First-principles data

| Crystal | Space group | Functional | Remark | ω_max(Γ) [cm⁻¹] |
|---|---|---|---|---|
| TiZr2WN2 | Amm2 | SevenNet-0 (machine-learned potential) | without LO-TO splitting | 496 |